When Ag2RbF7 (space group C2/c, #15) is calculated with r2SCAN shifted to the HSE06 gap, the energy at which direct absorption first reaches 1 per micrometre is 3.11 eV, the theoretical energy difference ΔE (absorption onset minus band gap) is 0.14 eV, the energy at which direct absorption first reaches 10 per micrometre is 3.26 eV, the direct optical absorption coefficient α at λ = 589 nm is 0.00 per μm and the photovoltaic efficiency limit of a 0.5 μm film from direct optical transitions is 3.4 %. We ran r2SCAN shifted to the HSE06 gap on LiLa3B2O8 (space group P-3m1) and found that its energy at which direct absorption first reaches 1 per micrometre is 5.81 eV, its theoretical energy difference ΔE (absorption onset minus band gap) is 0.15 eV, its energy at which direct absorption first reaches 10 per micrometre is 5.99 eV, its direct optical absorption coefficient α at λ = 589 nm is 0.00 per μm and its photovoltaic efficiency limit of a 0.5 μm film from direct optical transitions is 0.0 %. When Rb6BrCl2F3 (space group C2/m, #12) is calculated with r2SCAN+rVV10 shifted to the HSE06 gap, the energy at which direct absorption first reaches 1 per micrometre is 5.95 eV, the theoretical energy difference ΔE (absorption onset minus band gap) is 0.27 eV, the energy at which direct absorption first reaches 10 per micrometre is 7.26 eV, the direct optical absorption coefficient α at λ = 589 nm is 0.00 per μm and the photovoltaic efficiency limit of a 0.5 μm film from direct optical transitions is 0.0 %. We ran r2SCAN+U shifted to the HSE06 gap on UCaNa2Cl8 (space group P2/m, #10) and found that its energy at which direct absorption first reaches 1 per micrometre is 3.82 eV, its theoretical energy difference ΔE (absorption onset minus band gap) is 0.59 eV, its energy at which direct absorption first reaches 10 per micrometre is 5.27 eV, its direct optical absorption coefficient α at λ = 589 nm is 0.00 per μm and its photovoltaic efficiency limit of a 0.5 μm film from direct optical transitions is 0.4 %. We ran r2SCAN shifted to the HSE06 gap on RbCd(SCN)3 (space group P21/c) and found that its energy at which direct absorption first reaches 1 per micrometre is 4.63 eV, its theoretical energy difference ΔE (absorption onset minus band gap) is 0.15 eV, its energy at which direct absorption first reaches 10 per micrometre is 5.08 eV, its direct optical absorption coefficient α at λ = 589 nm is 0.00 per μm and its photovoltaic efficiency limit of a 0.5 μm film from direct optical transitions is 0.0 %. We ran r2SCAN shifted to the HSE06 gap on Tb4Na5Si4O16F (space group I-4, #82) (remark: 4f levels left out) and found that its energy at which direct absorption first reaches 1 per micrometre is 6.97 eV, its theoretical energy difference ΔE (absorption onset minus band gap) is 0.35 eV, its energy at which direct absorption first reaches 10 per micrometre is 7.70 eV, its direct optical absorption coefficient α at λ = 589 nm is 0.00 per μm and its photovoltaic efficiency limit of a 0.5 μm film from direct optical transitions is 0.0 %. When LuAlO3 (space group P63/mmc) is calculated with r2SCAN shifted to the HSE06 gap, the energy at which direct absorption first reaches 1 per micrometre is 5.82 eV, the theoretical energy difference ΔE (absorption onset minus band gap) is 0.52 eV, the energy at which direct absorption first reaches 10 per micrometre is 6.94 eV, the direct optical absorption coefficient α at λ = 589 nm is 0.00 per μm and the photovoltaic efficiency limit of a 0.5 μm film from direct optical transitions is 0.0 %. We ran r2SCAN shifted to the HSE06 gap on AmNaKF6 (space group P-1, #2) and found that its energy at which direct absorption first reaches 1 per micrometre is 3.24 eV, its theoretical energy difference ΔE (absorption onset minus band gap) is 0.03 eV, its energy at which direct absorption first reaches 10 per micrometre is 4.96 eV, its direct optical absorption coefficient α at λ = 589 nm is 0.00 per μm and its photovoltaic efficiency limit of a 0.5 μm film from direct optical transitions is 2.2 %. We ran r2SCAN shifted to the HSE06 gap+SOC on NpLaBaO6 (space group P-31c, #163) and found that its energy at which direct absorption first reaches 1 per micrometre is 2.93 eV, its theoretical energy difference ΔE (absorption onset minus band gap) is 0.07 eV, its energy at which direct absorption first reaches 10 per micrometre is 4.40 eV, its direct optical absorption coefficient α at λ = 589 nm is 0.00 per μm and its photovoltaic efficiency limit of a 0.5 μm film from direct optical transitions is 4.7 %. We ran r2SCAN shifted to the HSE06 gap on Ce2Cs2O5 (space group C2/m, #12) and found that its energy at which direct absorption first reaches 1 per micrometre is 3.91 eV, its theoretical energy difference ΔE (absorption onset minus band gap) is 0.09 eV, its energy at which direct absorption first reaches 10 per micrometre is 4.06 eV, its direct optical absorption coefficient α at λ = 589 nm is 0.00 per μm and its photovoltaic efficiency limit of a 0.5 μm film from direct optical transitions is 0.1 %. We ran r2SCAN+U shifted to the HSE06 gap on potassium manganese fluoride (space group Imma, #74) and found that its energy at which direct absorption first reaches 1 per micrometre is 6.31 eV, its theoretical energy difference ΔE (absorption onset minus band gap) is 1.10 eV, its energy at which direct absorption first reaches 10 per micrometre is 6.88 eV, its direct optical absorption coefficient α at λ = 589 nm is 0.00 per μm and its photovoltaic efficiency limit of a 0.5 μm film from direct optical transitions is 0.0 %. When PuCeCl6 (space group P-6, #174) is calculated with r2SCAN+U shifted to the HSE06 gap, the energy at which direct absorption first reaches 1 per micrometre is 3.43 eV, the theoretical energy difference ΔE (absorption onset minus band gap) is 0.14 eV, the energy at which direct absorption first reaches 10 per micrometre is 6.43 eV, the direct optical absorption coefficient α at λ = 589 nm is 0.00 per μm and the photovoltaic efficiency limit of a 0.5 μm film from direct optical transitions is 1.1 %.